Simulation summary

- CoAl2 (Fm-3m): SevenNet-l3i5 (machine-learned potential) mean atomic volume 14.8 Å3/atom
- MnCoNi3 (Cm): AM05 net spin moment 1.13 Bohr magnetons per atom
- Nb2TiMo (Fm-3m): optB88-vdW mean atomic volume 17.1 Å3/atom
- In3Al2P2Sb3 (R3m): r2SCAN meta-GGA min. optical phonon freq. at Γ (imag. as negative) 28.03 cm^-1
- Al3PAsSb (C222_1), pressurized to 3 GPa: r2SCAN meta-GGA longest As bond length in the first coordination shell 2.455 Å, relative volume change -3.751 %
- Hf2Zr2VMoNi2 (I4mm): BEEF-vdW net spin moment 0.21 Bohr magnetons per atom
- ScAlO3 (Pmn2_1): BLYP E_f -3.30 eV/atom
- Hg2SnSiP4 (I-4): PET-OMat-S (machine-learned potential) shear modulus (VRH average) 31.36 GPa, isotropic Young's modulus in the Voigt–Reuss–Hill (VRH) scheme 80.53 GPa, C11 91.15 GPa, C12 45.58 GPa, C13 49.92 GPa, C33 85.59 GPa